First-principles data

Within LAK on r²SCAN geometries, an In atom (bonded to 5 O at 2.08 to 2.14 Å) in amorphous InGaZnO4 with a low mass density of 5.53 g cm⁻³ (defect-free, melt-quenched sample 2) (remark: such values missed their lab check, which had only other elements; a learned potential made the glass) is found to have a ¹¹⁵In C_Q of -207 MHz.